Q: What does HSE06 on r²SCAN+rVV10 geometries give for polar orthorhombic (Pca21) HfO2 with Ce on 12.5% of the cation sites (Hf28Ce4O64 SQS supercell, one configuration, matched to the polar phase's (001) plane at +2% biaxial strain, own lowest-energy orientation) (remark: not checked against measurements)?
A: The highest occupied energy level vs. that of the ferroelectric Pca2_1 film, aligned on the anions is -0.01 eV and the E_CBM − E_CBM(polar Pca21 film), aligned at the anions is 0.06 eV.

Task: estimate the r²SCAN-D4//ωB97X-D3(BJ) result for the gas-phase dissociation Pt(OH)(hfac) → Pt(hfac) + OH (hfac: hexafluoroacetylacetonato) (remark: not checked against measurements).
Answer: energy required to break the bond at T = 0 K 3.66 eV

Q: What does harmonic transition-state theory on RPBE//rev-vdW-DF2 give for the reaction Ti(CH3)2Cp2* → Ti(CH2)(CH3)Cp2* + H* on N/Ti-terminated TiN(100)?
A: The base-10 logarithm of the per-site reverse rate constant in s⁻¹ at 300 °C and unit coverages is 8.3 and the base-10 logarithm of the reactive sticking coefficient at 300 °C is -21.5.

Task: estimate the r²SCAN (VASP) result for interstitial hydrogen at a coherent (111) twin boundary in indium phosphide (space group F-43m) (ortho-twin, in the +1 charge state) (remark: not checked against measurements; a relaxation didn't converge; uncertain by about 0.005 eV from the potential step across the fault).
Answer: minimum segregation energy over sites in the planar fault, for the side of the polar fault on which the defect has the lower energy, negative if bound to the fault -0.014 eV and dopant segregation energy at the most favorable site near the fault, taken from the side of the polar fault with the lower dopant energy, negative values meaning segregation is favored -0.033 eV

Task: estimate the r2SCAN result for a Zn atom (with a share of the trapped electrons; neighbours O at 2.00, 2.04 and 2.07 Å; nearest metal Zn at 2.82 Å; 1.68 Å from the defect) at an O vacancy (charge 0; the missing O was bonded to 4 Zn; nearest metals Zn at 1.7 Å, Zn at 1.8 Å, Zn at 1.9 Å, Zn at 2.1 Å and Zn at 3.2 Å) in amorphous In-Zn oxide (In:Zn = 1:5) (remark: a learned potential made the glass; it may ionize in a larger cell).
Answer: change in atomic-sphere s occupancy Δn_s (same atom, with the defect minus without) 0.04

Q: What does PBEsol on HSE06 geometries give for Co on Hf's site in HfSiO4 (space group I41/amd) (charge +1, spin 3, about C1 symmetry, nucleus: Hf with 8 O at 2.07 to 2.28 Å, 3.87 Å from the atom with the most spin) (remark: a lower, rearranged state exists; the ground state is unsure)?
A: The spin density integrated over the atom's Voronoi cell is -0.006 electrons.

Q: What does HSE06 give for Li on Al's site in wurtzite AlN (space group P63mc) (charge +1, spin 3/2, about C3v symmetry, nucleus: Li with 4 N at 2.01 to 2.10 Å, part of the defect, 2.09 Å from the atom with the most spin)?
A: The isotropic hyperfine constant a(⁷Li) is -1.99 MHz, the anisotropic ⁷Li hyperfine constant b (A∥ = a + 2b) is -1.08 MHz, the e²qQ/h for ⁷Li is 0.15 MHz, the spin density integrated over the atom's Voronoi cell is 0.129 electrons, the s-orbital spin population in the atom's PAW sphere is -0.001 electrons and the p-orbital spin population in the atom's PAW sphere is 0.019 electrons.

Task: estimate the r²SCAN+rVV10 result for CO adsorbed on Ge(111), with one Cl on each top Ge atom (coverage 0.80 per nm², intact).
Answer: min. nonbonded d(C···Cl), C in adsorbate, Cl in surface 3.54 Å and largest change in C-O bond length on adsorption 0.000 Å

Q: What does LAK on r²SCAN geometries give for an O atom (bonded to 2 In and 2 Zn; 3.37 Å from the defect) at an O vacancy (charge +2; the missing O was bonded to 1 In and 3 Zn; nearest metals Zn at 2.1 Å, Zn at 2.1 Å, In at 2.5 Å, Zn at 2.8 Å and In at 3.3 Å) in a-InZnO (In:Zn = 1:3) (remark: such values missed their lab check; a learned potential made the glass)?
A: The electric quadrupole coupling constant C_Q of the O-17 nucleus is 3.46 MHz.

Task: estimate the harmonic transition-state theory on optB88-vdW//rev-vdW-DF2 result for the dissociation of SiH2Cl2* into SiHCl2* and H* on the Si-terminated (112) surface of tetragonal WSi2 precovered with 14.5 Si/nm² (A = 1.24 nm²) (remark: the same calculation in rev-vdW-DF2 missed its lab check on clean surfaces' barriers; the surface itself rearranges; the layer rearranges into a lower form than its reference; the search may have missed a lower arrangement of the layer).
Answer: base-10 logarithm of the reactive sticking coefficient at 300 °C -1.0

Task: estimate the LC-ωPBE result for a Si dangling bond (backed by three Si, a centre of the Pb family) near the interface of SiO2/Si0.75Ge0.25(110) strained to Si (0.7 Å into the Si0.75Ge0.25 from interface 2, total charge 0, reaction: Si• + H2O → Si-OH + H) (remark: one path at one site in one model; the bonds that change differ from those named; the released atom ends up bonded, not free; the products have a lower arrangement; not checked against measurements).
Answer: relative energy of the final state (zero: separated neutral dangling bond and H2O gas molecule) 0.80 eV

Task: estimate the PBEsol on r²SCAN geometries result for one Ir interstitial in carbon-doped oxide (SiCOH) with a methyl-to-Si ratio of 1/3 (lowest-energy site per supercell, averaged over supercells) (remark: not checked against measurements; the glass is a bond-switching model; inside a band).
Answer: charge-state transition level (2+/+) referenced to the VBM -0.68 eV

Q: What does PBEsol give for the band of the symmetric C-H stretch of CH3 bonded to N (2 modes per cell) at the reacting site after the step O-SiMe3* + Sn(NMe2)4 → O-Sn(NMe2)3* + SiMe3(NMe2) (earlier: SiMe3(NMe2) binds at O-H and loses NMe2 as HNMe2) on hydroxylated α-cristobalite SiO2(101) (single silanols, 4.9 OH/nm²) (simulation cell of 1.6 nm²) (remark: not checked against measurements; the product may have lower forms; rough, from few k-points)?
A: The IR intensity per cell summed over both in-plane directions is 51 km/mol.

Q: What does PBEsol (partly with r²SCAN force constants) + T-matrix and Boltzmann transport give for a Zn_Si center in β-silicon nitride (charge q = 0, 2S = 2, direction-averaged) (remark: the same calculation in r2SCAN missed its lab check; leaves out scattering by the defect's spin or reorientation; may not be converged in the phonon mesh; this method makes the pure crystal's conductivity far too high; a defect's relative effect may be much too large; the force constants are rough; sensitive to a small gap between the defect's levels)?
A: The defect density required to reduce the lattice thermal conductivity by 10% at 300 K is 2.5e+18 per cm³ and the defect density required to reduce the lattice thermal conductivity by 50% at 300 K is 3.6e+19 per cm³.

Q: What does LAK on r²SCAN geometries give for an In atom (with a share of the trapped electrons; neighbours O at 2.07, 2.12 and 2.35 Å; nearest metal Zn at 2.63 Å; 3.38 Å from the defect) at interstitial H (charge -1; as a hydroxyl; nearest metals Zn at 2.4 Å, Zn at 2.5 Å, Zn at 2.6 Å, Zn at 2.8 Å and In at 3.3 Å) in a-InZnO (In:Zn = 1:1) (remark: such values missed their lab check, which had only other elements; a learned potential made the glass; it may ionize in a larger cell; metals trap two of the electrons, and in HSE06 such forms are almost never as stable as charge +1; the sign means little, as η is near 1)?
A: The ¹¹⁵In quadrupole coupling C_Q (eQV_zz/h) is -375 MHz and the EFG asymmetry parameter η is 0.84.

Task: estimate the r2SCAN result for an In atom (neighbours O at 2.11, 2.20, 2.20 and 2.23 Å; H at 1.80 Å; nearest metal In at 3.14 Å; 1.8 Å from the defect) at an O vacancy holding one H (charge +1; as H on metal; the missing O was bonded to 3 In and 1 Zn; nearest metals In at 2.3 Å, In at 2.4 Å, In at 2.4 Å, Zn at 2.7 Å and In at 2.9 Å) in a-InZnO (In:Zn = 2:1) (remark: not checked against measurements; a learned potential made the glass; the structure isn't a minimum in HSE06; includes a lasting rearrangement of the glass; without the cell's charged background, about 0.2 eV higher per unit of positive charge; with the core hole its sign may differ).
Answer: initial-state contribution to the In 1s binding energy shift from the average over In atoms in the defect-free film 0.36 eV and defect-induced initial-state shift in the In 1s binding energy of the same atom 0.00 eV